DFT results

CuFeO2 (I-4m2) was studied in HSE06, where its theoretical band gap equals 2.46 eV. In the lab, CuFeO2 (R-3m) shows a band gap of 1.5 eV (p-type).
Within r²SCAN+U+V, Cr₃S₄ (I4₁/amd) (element: Cr) is found to have a mean U by linear response in r2SCAN of 6.05 eV and a mean V to the ligands by linear response in r2SCAN of 0.49 eV.
Sr2HfS4 (P21/c) was studied in r²SCAN+rVV10, where its volume equals 25.8 Å³/atom.
BaLaO₂ (P6̄m2) was studied in r²SCAN, where its density equals 6.78 g/cm³, its energy above competing phases equals 148 meV/atom, its cohesive energy equals 5.77 eV/atom and its states at Fermi level equals 0.14 per eV per atom.
Within OFR2, Mn₂Ni₃Ga (C2/m) is found to have a theoretical band gap of 0.00 eV.
Within r²SCAN+U, MnMoO₄ (manganese molybdate) (P4̄2₁m) is found to have a lead of the best altermagnetic order over the best other of -98.5 meV per magnetic atom.
Nd₂TiVO₆ (P2₁/c) was studied in HSE06, where its density equals 6.66 g/cm³ and its energy above competing phases equals -17 meV/atom.
TbTiVN₄ (Pna2₁) was studied in r²SCAN (remark: 4f levels left out), where its theoretical least direct gap equals 1.91 eV.